Computed values

Li2InAlSeS3 (Cm) by PET-MAD-S 1.6 (machine-learned potential) => shear modulus (Hill average) 21.52 GPa, Young's modulus (Hill average) 55.63 GPa, highest zone-centre vibration of the computed cell 445.9 cm⁻¹, energy of mixing from Li2InAlSe4 and Li2InAlS4 in the I-42m structure 2.725 meV/atom, Poisson's ratio (Hill average) 0.292, longitudinal speed of sound in a polycrystal 4.833 km/s
M'-LuTaO4 (P2/c) by r²SCAN => shear modulus (Hill average) 75.91 GPa, Young's modulus (Hill average) 194.7 GPa, Poisson's ratio (Hill average) 0.282, longitudinal speed of sound in a polycrystal 5.074 km/s, transverse speed of sound in a polycrystal 2.795 km/s
MgV2O2F8 (C2/m) by HSE06+D3(BJ) => shear modulus (Hill average) 11.56 GPa, Young's modulus (Hill average) 29.92 GPa, Poisson's ratio (Hill average) 0.295
CsKS (F-43m) by MACE-MPA-0+D3(BJ) (machine-learned potential) => shear modulus (Hill average) 5.59 GPa, Young's modulus (Hill average) 15.25 GPa, elastic constant C11 32.87 GPa, elastic constant C12 11.42 GPa, elastic constant C44 3.51 GPa, Poisson's ratio (Hill average) 0.363
In6GaPAs6 (R3m) by PET-OMAD-S (machine-learned potential) => shear modulus (Hill average) 25.47 GPa, Young's modulus (Hill average) 66.24 GPa, elastic constant C11 93.81 GPa, elastic constant C12 36.70 GPa, elastic constant C13 33.18 GPa, elastic constant C33 104.5 GPa
Zr4NiCu3 (P4/mmm) by PET-OMat-S (machine-learned potential) => shear modulus (Hill average) 22.58 GPa, Young's modulus (Hill average) 63.69 GPa, elastic constant C11 135.7 GPa, elastic constant C12 110.9 GPa, elastic constant C13 111.1 GPa, elastic constant C33 131.5 GPa
VGeAs (I4mm) by PET-OMat-S (machine-learned potential) => shear modulus (Hill average) 99.03 GPa, Young's modulus (Hill average) 233.3 GPa, elastic constant C11 226.1 GPa, elastic constant C12 76.19 GPa, elastic constant C13 56.82 GPa, elastic constant C33 255.0 GPa
ordered In0.5Al0.5Cl3 (C2) by BEEF-vdW => shear modulus (Hill average) 7.98 GPa, Young's modulus (Hill average) 20.83 GPa, Poisson's ratio (Hill average) 0.304
KSeO4 (P-1) by MACE-MPA-0 (machine-learned potential) => shear modulus (Hill average) 8.36 GPa, Young's modulus (Hill average) 21.47 GPa, highest zone-centre vibration of the computed cell 838.8 cm⁻¹, Poisson's ratio (Hill average) 0.283, longitudinal speed of sound in a polycrystal 3.176 km/s, transverse speed of sound in a polycrystal 1.746 km/s
La2LuAlO6 (R-3) by PET-OMat-S (machine-learned potential) => shear modulus (Hill average) 64.66 GPa, Young's modulus (Hill average) 170.3 GPa, elastic constant C11 271.0 GPa, elastic constant C12 114.5 GPa, elastic constant C13 91.90 GPa, elastic constant C33 256.7 GPa
Zr5SiN8 (R-3m) by PET-OMat-S (machine-learned potential) => shear modulus (Hill average) 76.91 GPa, Young's modulus (Hill average) 203.7 GPa, highest zone-centre vibration of the computed cell 780.3 cm⁻¹, Poisson's ratio (Hill average) 0.324, longitudinal speed of sound in a polycrystal 7.334 km/s, transverse speed of sound in a polycrystal 3.740 km/s
MgPb2S3 (Immm) by PET-OMAD-S (machine-learned potential) => shear modulus (Hill average) 32.04 GPa, Young's modulus (Hill average) 81.24 GPa, Poisson's ratio (Hill average) 0.268, longitudinal speed of sound in a polycrystal 3.964 km/s, transverse speed of sound in a polycrystal 2.233 km/s, elastic Debye temperature 259.9 K